At the hybrid DFT (HSE06) level, Pd at a substitutional site (PdSi) in Si (silicon) (charge +1, spin 1/2, about C3v symmetry, nucleus: Si with 4 Si at 2.34 to 2.35 Å, 2.34 Å from the atom with the most spin, mean of 3 alike) (remark: the isotropic part lacks core polarization) shows an isotropic ²⁹Si hyperfine coupling a of 4.08 MHz and an axial ²⁹Si hyperfine coupling b (A∥ = a + 2b) of -1.63 MHz.